First-principles data

* monoclinic Ga₂O₃, hafnium–lithium complex (HfGa–LiGa), charge +1, spin 1, on the Ga site with 4 O at a mean 1.84 Å and the Ga site with 6 O at a mean 2.00 Å, about C1 symmetry, nucleus: Ga with 6 O at 1.93 to 2.06 Å, 2.01 Å from the atom with the most spin: r2SCAN on HSE06 geometries ⁶⁹Ga quadrupole coupling constant 11.3 MHz, local spin population from Voronoi analysis -0.008 electrons